{"compound": "near-interface V_O, monoclinic HfO2(001) on amorphous SiO2", "system": "1.5 Å into monoclinic HfO2 from interface 1, site bonded to 3 Hf", "method": "DFT-HSE06", "remark": "one site in one model; one charge is only metastable; this method missed its lab check", "ε(-1/-2) − E_VBM (monoclinic HfO2) [eV]": 5.89, "(-1/-2) CTL below the CBM of m-HfO2 [eV]": -0.21, "thermodynamic transition level ε(-1/-2) relative to the valence band maximum of amorphous SiO2 [eV]": 6.44, "conduction band minimum of amorphous SiO2 minus the (-1/-2) charge transition level [eV]": 1.03}